Calculated properties

Zr₅Se₄ [I4/m] by r²SCAN → degree of elongation of the equilibrium particle shape 2.04, flatness of the Wulff polyhedron 1, area fraction of the dominant facet family in the Wulff shape 72 %, surface energy weighted by Wulff facet area fractions 0.71 J/m2, nanoparticle formation energy (size 5 nm) -1.138 eV atom⁻¹, Wadell sphericity of the Wulff polyhedron 0.82
PaSiSe [Immm] by r²SCAN → degree of elongation of the equilibrium particle shape 1.01, flatness of the Wulff polyhedron 1.81, area fraction of the dominant facet family in the Wulff shape 54 %, surface energy weighted by Wulff facet area fractions 0.50 J/m2, nanoparticle formation energy (size 5 nm) -0.693 eV atom⁻¹, Wadell sphericity of the Wulff polyhedron 0.85
MgB₇ [Imma] by r²SCAN → degree of elongation of the equilibrium particle shape 1.11, flatness of the Wulff polyhedron 1.24, surface energy weighted by Wulff facet area fractions 2.54 J/m2, nanoparticle formation energy (size 5 nm) 0.004 eV atom⁻¹
Cs₄RbBiNbO₃ [Pnnm] by r2SCAN+rVV10 (remark: with most of the surface rearranged) → degree of elongation of the equilibrium particle shape 1.31, flatness of the Wulff polyhedron 1.02, area fraction of the dominant facet family in the Wulff shape 36 %, surface energy weighted by Wulff facet area fractions 0.21 J/m2, nanoparticle formation energy (size 5 nm) -1.502 eV atom⁻¹, Wadell sphericity of the Wulff polyhedron 0.92
CsRbNi₁₈In₁₆Sb₄ [R3m] by r2SCAN+rVV10 → degree of elongation of the equilibrium particle shape 1, flatness of the Wulff polyhedron 2.91, area fraction of the dominant facet family in the Wulff shape 57 %, surface energy weighted by Wulff facet area fractions 0.71 J/m2, nanoparticle formation energy (size 5 nm) -0.091 eV atom⁻¹, Wadell sphericity of the Wulff polyhedron 0.76
Li₅TaO₅ [C2/m] by r²SCAN → degree of elongation of the equilibrium particle shape 1.59, flatness of the Wulff polyhedron 1.16, area fraction of the dominant facet family in the Wulff shape 34 %, surface energy weighted by Wulff facet area fractions 0.89 J/m2, nanoparticle formation energy (size 5 nm) -2.456 eV atom⁻¹, Wadell sphericity of the Wulff polyhedron 0.85
Lu2C [Fd-3m] by r2SCAN+D4 → degree of elongation of the equilibrium particle shape 1, flatness of the Wulff polyhedron 1, surface energy weighted by Wulff facet area fractions 1.22 J/m2, nanoparticle formation energy (size 5 nm) -0.262 eV atom⁻¹
Ti3P-type Nb₃Si [P4₂/n] by r²SCAN → degree of elongation of the equilibrium particle shape 1.07, flatness of the Wulff polyhedron 1, area fraction of the dominant facet family in the Wulff shape 30 %, surface energy weighted by Wulff facet area fractions 2.43 J/m2, nanoparticle formation energy (size 5 nm) -0.159 eV atom⁻¹, Wadell sphericity of the Wulff polyhedron 0.96